Calculated properties

r2SCAN+rVV10 gives atomic Cl adsorbed on hydroxylated monoclinic ZrO2(-111), with 2.3 terminal OH, 2.3 bridging OH and 2.3 H2O per nm² (coverage of 0.75 × 10¹⁴ cm⁻²) a shortest bond from adsorbate Cl to surface Zr of 2.62 angstrom and a length of the shortest O-H···Cl H-bond, measured from the surface H atom to the acceptor of 2.32 angstrom.